- TiPdGe (space group P-62m), Ag substituting for Ge (next to 6 Pd and 3 Ti), 1 in 9: mBEEF (remark: doubtful: the average over energy may be far from the value at the Fermi level itself, and can even change the other way) density of states within about 0.4 eV of the Fermi energy 0.631 states/eV per atom
- Sb2STe2 (space group P-1), neutral S-on-Sb antisite (next to 2 S and 4 Te), 30-atom cell, from the pure elements: rev-vdW-DF2 formation energy E_f 0.98 eV
- HfPt2Pb (space group P4/mmm): r²SCAN ρ 16.91 g cm⁻³, average nearest-neighbor distance ⟨dNN⟩ 2.923 angstrom, mean interatomic distance between hafnium and its 12 nearest neighbouring atoms 3.028 angstrom, mean interatomic distance between platinum and its 12 nearest neighbouring atoms 3.028 angstrom
- hexagonal tantalum niobium indium carbide (TaNbInC) (space group P-6m2, no. 187), (11-20) surface plane, film 7.9 angstroms in thickness: r²SCAN average nearest-neighbor distance ⟨dNN⟩ 2.335 angstrom, film thickness (nucleus to nucleus) 6.444 angstrom, minimum atomic pair distance r_min 2.062 angstrom
- monoclinic Pt2 Se5 Te1 Zr1 (space group Cm, no. 8), 2D sheet, layer count 1: rVV10 (remark: doubtful) IP 5.29 eV
- orthorhombic intermetallic CaYCu2Ga4 (space group Amm2, no. 38): r²SCAN density of states within about 0.2 eV of the Fermi energy 0.267 states/eV per atom
- hexagonal intermetallic EuCdPb (space group P6_3mc, no. 186): HSE06 calculated VBM–CBM gap 0.00 eV
- Ga5As2Sb3 (space group I-4m2), (100) surface, 6.3 Å film: PBEsol surface energy σ 0.61 J/m2
- monoclinic Ge1 Sc5 Se5 (space group C2/m, no. 12): PBEsol bulk elastic modulus 73 GPa
- triclinic C1 Ge4 (space group P-1, no. 2): r²SCAN density of states within about 0.4 eV of the Fermi energy 0.054 states/eV per atom
- orthorhombic intermetallic Hf4IrZn3 (space group Pmmm, no. 47), neutral N in an interstitial position, 32 atoms/cell: SCAN+rVV10 density of states within about 0.4 eV of the Fermi energy 0.488 states/eV per atom
- α-TeO2 (space group P41212), Ga substituting for Te, 1 in 8: r²SCAN+D3(BJ) total spin magnetic moment of the cell 0.984 μB, largest single-site spin moment (m_max) 0.104 μB
- rhombohedral Ge1 Si7 (space group R-3m, no. 166), Si-site Mg (next to 6 Si), 1 of 28 replaced: PBEsol density of states within about 0.4 eV of the Fermi energy 0.493 states/eV per atom
- monoclinic Hf2 La1 O14 Y3 Zr2 (space group C2/m, no. 12): r²SCAN me* 0.76 m_0
- rock-salt gallium monotelluride(001) surface (space group Fm-3m, no. 225), film 14.5 angstroms in thickness: PBEsol (remark: doubtful) electron work function 4.61 eV
- HfSeHBr (space group R3m), sheet, 2 layers: BEEF-vdW me* 1.36 m_0